Computed values

α-cristobalite SiO<sub>2</sub>(101) with 4.9 single Si-OH groups per nm², reaction O-VO(OiPr)2* + H2O → O-V(OH)2(OiPr)2* (addition across a double bond; following O-H* + VO(OiPr)3 → O-VO(OiPr)2* + iPrOH; the grafted V is bonded to one O of the surface), 1.63 nm² supercell
functional: transition-state theory on HSE06-D3(BJ)//r²SCAN+rVV10
remark: not checked against measurements; a higher saddle may lie on the way
log10 of the rate of crossing the barrier in s⁻¹ (from the gas at 1 Torr, per free site, 100 °C): -5.9
log10 of the rate of crossing the barrier in s⁻¹ (from the gas at 1 Torr, per free site, 200 °C): -4.5
log10 of the rate of crossing the barrier in s⁻¹ (from the gas at 1 Torr, per free site, 300 °C): -3.6
log10 of the rate of crossing the barrier in s⁻¹ (from the gas at 1 Torr, per free site, 400 °C): -2.9
log10 of the rate constant of crossing the barrier in s⁻¹ (from the adsorbed state, 100 °C): -4.0
log10 of the rate constant of crossing the barrier in s⁻¹ (from the adsorbed state, 200 °C): -0.7